DFT results

PBEsol+DMFT run on Co3PdNi [R3m], (11-20) surface, 5.1 Å film finished: long-time d-shell moment in the paramagnet (maximum over sites) = 1.565 Bohr magnetons, largest instantaneous d-shell magnetic moment = 1.876 Bohr magnetons, quasiparticle mass renormalisation = 3.568
PBEsol+DMFT run on IrRuMoO₆ [P3m1], neutral ruthenium monovacancy, supercell size: 36 atoms finished: long-time d-shell moment in the paramagnet (maximum over sites) = 1.805 Bohr magnetons, largest instantaneous d-shell magnetic moment = 2.163 Bohr magnetons
PBEsol+DMFT run on RhNiKCl₆ [P312], neutral chlorine self-interstitial, supercell size: 27 atoms finished: long-time d-shell moment in the paramagnet (maximum over sites) = 1.866 Bohr magnetons, largest instantaneous d-shell magnetic moment = 1.902 Bohr magnetons
PBEsol+DMFT run on Co₄Mn(110) surface [I4/m], t_film = 7.7 Å finished: long-time d-shell moment in the paramagnet (maximum over sites) = 3.451 Bohr magnetons, largest instantaneous d-shell magnetic moment = 3.634 Bohr magnetons
PBEsol+DMFT run on titanium monosilicide (TiSi) [Cmcm] finished: long-time d-shell moment in the paramagnet (maximum over sites) = 0.070 Bohr magnetons, largest instantaneous d-shell magnetic moment = 1.641 Bohr magnetons, quasiparticle mass renormalisation = 1.143
PBEsol+DMFT run on Ti2NbMn3 [P4/mmm], neutral Ti vacancy, 24-atom cell finished: long-time d-shell moment in the paramagnet (maximum over sites) = 1.890 Bohr magnetons, largest instantaneous d-shell magnetic moment = 2.659 Bohr magnetons
PBEsol+DMFT run on Li2NiCuO4 [P2/m], Pt substituting for Ni, 1 in 4 finished: long-time d-shell moment in the paramagnet (maximum over sites) = 0.544 Bohr magnetons, largest instantaneous d-shell magnetic moment = 1.220 Bohr magnetons
PBEsol+DMFT run on VPd6In [P4/mmm], Ti substituting for V, 1 in 4 finished: long-time d-shell moment in the paramagnet (maximum over sites) = 1.150 Bohr magnetons, largest instantaneous d-shell magnetic moment = 2.198 Bohr magnetons
PBEsol+DMFT run on Co₂Zr₃Mg(101) surface [P4/mmm], t_film = 5.9 Å finished: long-time d-shell moment in the paramagnet (maximum over sites) = 0.173 Bohr magnetons, largest instantaneous d-shell magnetic moment = 1.459 Bohr magnetons, quasiparticle mass renormalisation = 1.125
PBEsol+DMFT run on ordered Fe₃Ge₀.₅Si₀.₅ [P4/mmm] finished: long-time d-shell moment in the paramagnet (maximum over sites) = 1.473 Bohr magnetons, largest instantaneous d-shell magnetic moment = 2.158 Bohr magnetons
PBEsol+DMFT run on ZnNbSc₂ [P4/mmm] finished: long-time d-shell moment in the paramagnet (maximum over sites) = 0.144 Bohr magnetons, largest instantaneous d-shell magnetic moment = 1.802 Bohr magnetons, quasiparticle mass renormalisation = 1.053
PBEsol+DMFT run on Sn₄CoMn, slab model of the (100) surface, approx. thickness 10 Å, Al instead of the outermost Sn finished: long-time d-shell moment in the paramagnet (maximum over sites) = 3.015 Bohr magnetons, largest instantaneous d-shell magnetic moment = 3.253 Bohr magnetons
PBEsol+DMFT run on Hf2MnIr [P4/mmm] finished: long-time d-shell moment in the paramagnet (maximum over sites) = 0.126 Bohr magnetons, largest instantaneous d-shell magnetic moment = 1.719 Bohr magnetons, quasiparticle mass renormalisation = 1.085
PBEsol+DMFT run on CuAu-I-type PdMn, germanium substitutional on palladium, 1 out of 16 finished: long-time d-shell moment in the paramagnet (maximum over sites) = 3.932 Bohr magnetons, largest instantaneous d-shell magnetic moment = 4.017 Bohr magnetons
PBEsol+DMFT run on Heusler Co2MnGa [Fm-3m] finished: long-time d-shell moment in the paramagnet (maximum over sites) = 3.293 Bohr magnetons, largest instantaneous d-shell magnetic moment = 3.505 Bohr magnetons
PBEsol+DMFT run on Rh₃Cr [Pm3̄m] finished: long-time d-shell moment in the paramagnet (maximum over sites) = 1.969 Bohr magnetons, largest instantaneous d-shell magnetic moment = 2.823 Bohr magnetons
PBEsol+DMFT run on VMg₆CaO₈ [P4/mmm], neutral vanadium-on-magnesium antisite defect (site 2 of 3), supercell size: 32 atoms finished: long-time d-shell moment in the paramagnet (maximum over sites) = 2.931 Bohr magnetons, largest instantaneous d-shell magnetic moment = 3.000 Bohr magnetons
PBEsol+DMFT run on MoHfGe(001) surface [Pnma], t_film = 4.1 Å finished: long-time d-shell moment in the paramagnet (maximum over sites) = 0.178 Bohr magnetons, largest instantaneous d-shell magnetic moment = 1.808 Bohr magnetons, quasiparticle mass renormalisation = 1.084
PBEsol+DMFT run on AlCo₂Ta₂(100) surface [P4/mbm], t_film = 6.8 Å finished: long-time d-shell moment in the paramagnet (maximum over sites) = 0.212 Bohr magnetons, largest instantaneous d-shell magnetic moment = 1.465 Bohr magnetons, quasiparticle mass renormalisation = 1.192
PBEsol+DMFT run on As2Se3 [C2/m], Ti substituting for As (3-fold site), 1 in 12 finished: long-time d-shell moment in the paramagnet (maximum over sites) = 0.912 Bohr magnetons, largest instantaneous d-shell magnetic moment = 1.606 Bohr magnetons
PBEsol+DMFT run on AlMn₅Nb₄ [P4/mmm] finished: long-time d-shell moment in the paramagnet (maximum over sites) = 0.716 Bohr magnetons, largest instantaneous d-shell magnetic moment = 2.017 Bohr magnetons, quasiparticle mass renormalisation = 1.535
PBEsol+DMFT run on CrRb₂F₅ [P4/mmm] finished: long-time d-shell moment in the paramagnet (maximum over sites) = 2.925 Bohr magnetons, largest instantaneous d-shell magnetic moment = 3.008 Bohr magnetons
PBEsol+DMFT run on NbScSi(100) surface [P4/nmm], t_film = 3.8 Å finished: long-time d-shell moment in the paramagnet (maximum over sites) = 0.176 Bohr magnetons, largest instantaneous d-shell magnetic moment = 1.760 Bohr magnetons, quasiparticle mass renormalisation = 1.077
PBEsol+DMFT run on AlCrSe₃ [P2₁/m], freestanding sheet, 2-layer stack finished: long-time d-shell moment in the paramagnet (maximum over sites) = 3.250 Bohr magnetons, largest instantaneous d-shell magnetic moment = 3.444 Bohr magnetons
PBEsol+DMFT run on AlFeGe(001) surface [P4/nmm], t_film = 10.9 Å finished: long-time d-shell moment in the paramagnet (maximum over sites) = 0.190 Bohr magnetons, largest instantaneous d-shell magnetic moment = 1.641 Bohr magnetons, quasiparticle mass renormalisation = 1.226
PBEsol+DMFT run on FeRh2Al3 [P4/mmm], (110) surface, 8.3 Å film finished: long-time d-shell moment in the paramagnet (maximum over sites) = 1.763 Bohr magnetons, largest instantaneous d-shell magnetic moment = 2.214 Bohr magnetons, quasiparticle mass renormalisation = 2.511
PBEsol+DMFT run on AlB2-type niobium diboride, tellurium substitutional on boron, 1 out of 16 finished: long-time d-shell moment in the paramagnet (maximum over sites) = 0.057 Bohr magnetons, largest instantaneous d-shell magnetic moment = 1.694 Bohr magnetons
PBEsol+DMFT run on Al₂Mn [Fddd], neutral aluminum monovacancy, supercell size: 24 atoms finished: long-time d-shell moment in the paramagnet (maximum over sites) = 2.489 Bohr magnetons, largest instantaneous d-shell magnetic moment = 2.904 Bohr magnetons
PBEsol+DMFT run on MnGe₄Se₅, slab model of the (100) surface, approx. thickness 9 Å, Sn instead of the outermost Ge finished: long-time d-shell moment in the paramagnet (maximum over sites) = 4.777 Bohr magnetons, largest instantaneous d-shell magnetic moment = 4.802 Bohr magnetons
PBEsol+DMFT run on nickel(II) tungstate (NiWO₄) [P2₁/c], (001) slab, t_film = 7.5 Å finished: long-time d-shell moment in the paramagnet (maximum over sites) = 1.860 Bohr magnetons, largest instantaneous d-shell magnetic moment = 1.903 Bohr magnetons
PBEsol+DMFT run on AgNi₄La₂P₃ [P4̄m2], neutral silver-on-nickel antisite defect (site 1 of 3), supercell size: 30 atoms finished: long-time d-shell moment in the paramagnet (maximum over sites) = 0.069 Bohr magnetons, largest instantaneous d-shell magnetic moment = 0.996 Bohr magnetons
PBEsol+DMFT run on GeCr₂VSe₆ [R3], aluminum substitutional on germanium, 1 out of 4 finished: long-time d-shell moment in the paramagnet (maximum over sites) = 3.277 Bohr magnetons, largest instantaneous d-shell magnetic moment = 3.498 Bohr magnetons